Calculated properties

thermal ALD of HfSi on Si-terminated HfSi(210) (axes b < c < a) from HfF4, then SiH3N(CH3)2, doses: 10 Pa for 2 s then 100 Pa for 10 s, with 5 s purges
functional: a mean-field microkinetic model on RPBE//rev-vdW-DF2 (worse than guessing on published processes)
remark: this model missed its lab check; saturation is unsure, as dense layers rebuild the surface; no growth of HfSi; that may be false, as this functional puts deposition too far uphill
net per-cycle Hf growth at 400 °C: 0.00 atoms/nm²
net per-cycle Si growth at 400 °C: 0.00 atoms/nm²

bare (0001) surface of β-Si3N4, band of the umbrella of CH3 bonded to Si (2 modes per cell) at the reacting site after the step SiMe3(NMe2) → SiMe3* + NMe2*, in-plane cell area of 1.5 nm²
functional: r2SCAN+rVV10
remark: not checked against measurements; the product may have lower forms
infrared intensity I⊥ (per cell, field perpendicular to the surface plane): 13 km/mol

formation of CH3C(CH2)(CH3)NH2* and H* from (CH3)3CNH2* on the Mo(110) slab with EtCp preadsorbed at a surface density of 2.3 nm⁻², in-plane cell area 1.75 nm²
functional: optB88-vdW//rev-vdW-DF2
remark: the same calculation in rev-vdW-DF2 missed its lab check on clean surfaces' barriers; the clean surface's cell may differ in width
TS energy shift, covered minus clean surface, gas-referenced: 0.65 eV

indium monophosphide (F-43m, No. 216), interstitial copper at the 30° Shockley partial with an phosphorus core, Burgers vector 1/6⟨112⟩, line along ⟨110⟩, glide plane (111), core structure: glide set, with its core atoms paired along the line, one defect per 16.7 Å of line
functional: HSE06 on r2SCAN geometries
remark: not checked against measurements
most stable charge state at the dislocation core with the Fermi level at mid-gap: -1 e
ground-state charge of the defect in bulk material away from the dislocation, EF at the middle of the band gap: 1 e

isolated Bi adatom on Zr(0001)
functional: DFT-PBEsol
remark: the same calculation in r2SCAN+rVV10 missed its lab check on barriers
adatom migration barrier for hopping in the most favourable direction: 0.082 eV

B-Nb2O5 (C2/c), interstitial Co
functional: DD-RSH-CAM
remark: a lower state may be missing; a further charge may be stable; this method missed its lab check
highest stable charge state: 7 e
lower limit of the stable charge states: 0.00 e

loss of one H atom from adsorbed CH3OH to the Rh(111) surface, leaving CH2OH* and H*, at a PF3 precoverage of 3.0 per nm², in-plane cell area 1.01 nm²
functional: r2SCAN+rVV10//rev-vdW-DF2
remark: the same calculation in rev-vdW-DF2 missed its lab check on clean surfaces' barriers; the slab's lower magnetic state isn't used
activation barrier relative to the adsorbed reactant: 0.64 eV
Ea,rev (from separately adsorbed products): 0.84 eV
TS energy shift, covered minus clean surface, gas-referenced: -0.13 eV

reaction AlH3(N(CH3)3)* → AlH2(N(CH3)3)* + H* on Al/Cu-terminated θ-CuAl2(101)
functional: harmonic transition-state theory on rev-vdW-DF2
remark: this method missed its lab check on barriers; the path may not begin at the reactant's pose; it probably has a faster way to split
log10 kb (s⁻¹ per site, unit coverages) at 300 °C: 8.6
log10 of the reactive uptake coefficient per gas-surface collision at T = 300 °C: 0.0

gas-phase dissociative ionization e⁻ + GaMe2(NEtMe) → GaMe2 + NEtMe⁺ (rearranged) + 2 e⁻
functional: CCSD(T)//ωB97X-D3(BJ)
remark: not checked against measurements
0 K thermochemical limit for the reaction: 8.78 eV

cubic Sc2O3 (Ia-3), Al on Sc's site, charge +1, C1 symmetry, atom: the defect's Al, with 5 O as neighbours
functional: HSE06 at r2SCAN's lattice
highest single-atom vibrational wavenumber with all other atoms frozen: 459 cm^-1

clean (110) surface of GaAs, reaction Ga(C2H5)3(g) → Ga(C2H5)2* + C2H5* (dissociative adsorption; Ga(C2H5)2 goes to the As atom and C2H5 to the Ga atom) at two top atoms that face each other across a trough (bare Ga and bare As), A = 1.35 nm² per surface cell
functional: RPBE//r2SCAN+rVV10
remark: r2SCAN+rVV10 missed its lab check on barriers
energy barrier measured from the adsorbed state: 0.06 eV
ΔE‡ measured from the infinitely separated reactants: 0.41 eV
energy barrier of the reverse step: 0.22 eV
overall kinetic barrier (largest cumulative energy climb between any state and a later one): 0.41 eV

heavily tin-doped GaP (F-43m, 1.5×10²¹ dopant atoms/cm³ on 6.25% of the gallium sites), periodically doped with neutral impurities, r2SCAN cell parameters from before doping, excluding SOC
functional: LAK on r2SCAN geometries
remark: not checked against measurements
height of the L valley above the bottom of the conduction band in the pure host: 0.234 eV
doping-induced shift of the L valley relative to the conduction band edge: 0.006 eV
CBM-referenced Gamma-valley energy of the dopant-free host: 0.657 eV
doping shift ΔEΓ − ΔEc of the CB valley at Γ relative to the band edge: -0.014 eV